Simulation summary

At the ωB97M-V//r2SCAN+rVV10 with a CCSD(T) cluster correction level, the reaction NH2* → NH* + H* (decomposition of an adsorbed fragment; the group's H moves to a surface C atom that is bonded to its site) at two bonded surface atoms (Si-NH2 and bare C) on otherwise H-terminated 4H-SiC(11-20) (1.07 nm² surface cell) (remark: r2SCAN+rVV10 missed its lab check on barriers) shows an activation barrier of 2.34 eV and an energy barrier of the reverse step of 1.96 eV.
According to transition-state theory on ωB97M-V//r2SCAN+rVV10, the ligand transfer F* + Hhfac → hfac* + HF, which hands hfac to a top In atom (originally bonded to 6 F) on InF3(01-12) (1.17 nm² cell) (remark: r2SCAN+rVV10 missed its lab check on barriers; the products lie above the transition state) has a log10 k_ads→TS (s⁻¹) at 150 °C, adsorbed state as reactant of 8.5, a log10 k_ads→TS (s⁻¹) at 250 °C, adsorbed state as reactant of 9.4 and a log10 k_ads→TS (s⁻¹) at 350 °C, adsorbed state as reactant of 10.0.
According to r2SCAN-D4//PBE0-D3(BJ), the gas-phase reaction MoI3 → MoI2 + I has a ΔH_diss(298 K) of the bond of 255.9 kJ mol⁻¹.
According to r2SCAN+rVV10 in VASP, HCl adsorbed on fluorinated wurtzite ZnO(10-10), with 11.9 F per nm² (coverage 0.75 per nm², intact) (remark: not checked against measurements; the surface is metastable, as it has a lower form; at best metastable, as a reacted form is lower in r2SCAN+rVV10) has an adsorption energy E_ads (negative = exothermic) of -0.46 eV.
According to transition-state theory on HSE06-D3(BJ)//r2SCAN+rVV10, HfCl4 adsorbed on a full inhibitor layer of pyridine (bound by pyridine + H* → C5H6N*; 1.4 per nm²) on a-TiO2 with a surface OH coverage of 4.1 per nm² (cell footprint 1.46 nm², gas pressure set to 10 Pa) (remark: not checked against measurements; one patch of a glass that a learned potential made; the reference layer relaxed to a lower form; with estimated vibrations) has a log10 θ_mol,eq (fractional, non-reactive) at 250 °C of 0.0.
At the transition-state theory on optB88-vdW//r2SCAN+rVV10 level, the reaction O-H* + MoO2Cl2 → O-MoO2Cl* + HCl at a full inhibitor layer of acetylacetone (enol) (bound by Hacac + OH* → C5H7O2* + H2O; 3.3 per nm²), less one molecule per cell, on a-HfO2 with a surface OH coverage of 6.7 per nm² (cell footprint 1.19 nm², gas pressure set to 10 Pa) (remark: not checked against measurements; from a constrained structure, not a true saddle; one patch of a glass that a learned potential made; the products lie above the transition state; with estimated vibrations) shows an activation energy for reaction out of the adsorbed state from the Arrhenius equation at 400 °C of 0.35 eV, a log10(k/s⁻¹) from the adsorbed state at 400 °C of 10.6 and a lg of the reactive collision probability at the surface at 400 °C of -0.1.
At the DFT (PBEsol) level, (La, Al) co-doped Ruddlesden-Popper Sr4Ti3O10 (1 La on Sr sites and 1 Al on Ti sites per 2 formula units) (lowest arrangement found, stress-free, space group C2, the ideal Ruddlesden-Popper cell's axes a ≤ b) (remark: the same calculation in r2SCAN+rVV10 missed its lab check; the soft mode is very sensitive to the pseudopotentials; its symmetry isn't settled) shows a frequency of the soft mode polarized along a of 22 cm⁻¹, a soft-mode frequency along the b axis of 22 cm⁻¹, a polar soft-mode frequency ωSM along c of 189 cm⁻¹, a soft-mode fraction of the ionic dielectric constant along a of 0.68, a proportion of the ionic dielectric response along b arising from the soft phonon of 0.12 and a Δε_soft/ε_ion along c of 0.19.
At the r2SCAN-D4//ωB97X-D3(BJ) level, gaseous TeO3 (name: tellurium trioxide) (remark: this method's mean absolute error is over its lab check's limit) shows an EA_ad of 3.84 eV.
At the rev-vdW-DF2 level, Co(acac)2 adsorbed on Co/Si-terminated CoSi(100) (acac: acetylacetonate) (remark: this method missed its lab check) shows an E_ads (negative if bound) of -2.90 eV and a formation energy relative to Co(s), CH4(g), H2O(g) and H2(g) of 8.48 eV.
According to rev-vdW-DF2, the band of the O-H stretch of hydrogen-bonded OH bonded to two Al (mixed with the O-H stretch of weakly hydrogen-bonded OH bonded to two Al; the highest in wavenumber of 3 such; one mode per cell) at the reacting site after the step O-H* + SiMe3Cl → O-SiMe3* + HCl on surface-hydroxylated α-Al2O3(0001) with bridge-bonded OH at an areal density of 15.3 nm⁻² (cell area 1.4 nm²) (remark: the product may have lower forms) has an average length of the stretching bonds of 0.968 Å.
At the HSE06 hybrid DFT level, N on O's site in amorphous In-Ga-Zn oxide (In:Ga:Zn = 2:1:3) (at an O site originally bonded to Ga at 1.89 Å, In at 2.09 Å, In at 2.19 Å) (remark: a learned potential made the glass; not checked against measurements, and a related check on crystals missed; a single hole may be bound too weakly; one site in one model; may include the glass's own relaxation) shows a (+1/0) thermodynamic transition level below the conduction band edge of 0.32 eV, a (0/-1) thermodynamic transition level below the conduction band edge of 0.29 eV, a (+1/0) thermodynamic transition level above the valence band edge of 1.79 eV and a (0/-1) thermodynamic transition level above the valence band edge of 1.82 eV.
At the HSE06 hybrid DFT level, interstitially incorporated C close to where the SiO2 film meets the 4H-SiC(11-20) substrate (0.9 Å into the amorphous SiO2 from interface 1, bonded to 1 C + 1 O at charge +2, bonded to 1 O at charge -2, Fermi level at the VBM of 4H-SiC, against graphite) (remark: one site in one model; includes a wider rearrangement of the stack; the defect moves or rebonds away from this site; not converged with the cell's size; its depth differs with its charge; not checked against measurements) shows an E^f (q = -1) of 4.98 eV and an E^f (q = -2) of 7.64 eV.
At the r2SCAN+rVV10 level, the etch step HCl(g) → Cl (on 1 Sn) + H (on 1 O) (HCl splitting its H-Cl bond, starting over Sn and O) on bare rutile SnO2(110) slab (1.29 nm² surface cell) (remark: not checked against measurements; sensitive to the slab's thickness) shows a reaction energy from separated reactants to product of -2.48 eV.
According to r2SCAN ΔSCF, antisite Si on the N sublattice adjacent to a missing N atom (Si_N–v_N) in beta-Si3N4 (space group P6_3/m) (charge 0, on the N site with 3 Si at 1.73 Å and the N site with 3 Si at 1.73 to 1.74 Å, atom: N with 3 Si at 1.76 to 1.77 Å, 2.7 Å from the defect) (remark: such values missed their lab check) has a ΔEB(N 1s) relative to the same site in the perfect lattice of 0.23 eV, a N 1s BE shift referenced to the mean over N sites in the pristine host of 0.34 eV, a N 1s initial-state CLS vs. the equivalent site in defect-free bulk of 0.51 eV and a final-state contribution to the N 1s core-level shift relative to the same site in the perfect crystal of -0.28 eV.
According to transition-state theory on optB88-vdW//r2SCAN+rVV10, the reaction [C5H4N]* + Ru(EtCp)2 → EtCp* + [C5H4N]Ru(EtCp)* (Ru(EtCp)2 = bis(ethylcyclopentadienyl)ruthenium) at a full inhibitor layer of pyridine (bound by pyridine → C5H4N* + ½ H2; 4.7 per nm²), less one molecule per cell, on clean Cu(111) (cell footprint 1.48 nm², gas pressure set to 10 Pa) (remark: not checked against measurements; from a constrained structure, not a true saddle; with estimated vibrations) has a log10(k/s⁻¹) from the adsorbed state at 250 °C of -31.6.
At the optB88-vdW//rev-vdW-DF2 level, Ru(CH2C(CH)CH2)(CO)3 adsorbed on Ru/Si-terminated CsCl-type RuSi(110) (remark: the same calculation in rev-vdW-DF2 missed its lab check) shows a formation energy relative to Ru(s), CH4(g), H2O(g) and H2(g) of 8.33 eV.